{"formula": "cobalt nickel indium boride CoNi2InB", "sg": "P4/mmm", "xc": "DFT-r2SCAN", "nearest-neighbour bond length d(Co–B) [Å]": 1.93, "nearest-neighbour bond length d(Ni–B) [Å]": 1.94, "nearest-neighbour bond length d(Ni–In) [Å]": 2.74}
{"formula": "rubidium cadmium nickel fluoride Rb3CdNi2F9", "sg": "P-3m1", "xc": "r2SCAN+U", "nearest-neighbour bond length d(Ni–F) [Å]": 2.01, "nearest-neighbour bond length d(Cd–F) [Å]": 2.21, "nearest-neighbour bond length d(Rb–F) [Å]": 2.94}
{"formula": "silver lead neptunium oxide Ag2Pb2NpO6", "sg": "C2/m", "xc": "r2SCAN+U", "nearest-neighbour bond length d(Np–O) [Å]": 1.84, "nearest-neighbour bond length d(Ag–O) [Å]": 2.06, "nearest-neighbour bond length d(Pb–O) [Å]": 2.33}
{"formula": "La8PSe4S3", "sg": "R-3m", "xc": "r2SCAN+rVV10", "nearest-neighbour bond length d(La–P) [Å]": 2.92, "nearest-neighbour bond length d(La–S) [Å]": 2.93, "nearest-neighbour bond length d(La–Se) [Å]": 3.07}
{"formula": "cobalt titanium nitride CoTi6N3", "sg": "P21/m", "xc": "DFT-r2SCAN", "nearest-neighbour bond length d(Ti–N) [Å]": 2.04, "nearest-neighbour bond length d(Co–Ti) [Å]": 2.29}
{"formula": "potassium sodium zinc chloride KNaZnCl4", "sg": "P21/m", "xc": "r2SCAN+rVV10", "nearest-neighbour bond length d(Zn–Cl) [Å]": 2.23, "nearest-neighbour bond length d(Na–Cl) [Å]": 2.78, "nearest-neighbour bond length d(K–Cl) [Å]": 3.02}
{"formula": "(VO)2(SeO3)3", "sg": "P21/c", "xc": "DFT-r2SCAN", "nearest-neighbour bond length d(V–O) [Å]": 1.56, "nearest-neighbour bond length d(Se–O) [Å]": 1.67}
{"formula": "ZnInGaTeSe3", "sg": "P1", "xc": "r2SCAN+rVV10", "nearest-neighbour bond length d(Ga–Se) [Å]": 2.42, "nearest-neighbour bond length d(Zn–Se) [Å]": 2.46, "nearest-neighbour bond length d(In–Se) [Å]": 2.60, "nearest-neighbour bond length d(Ga–Te) [Å]": 2.61}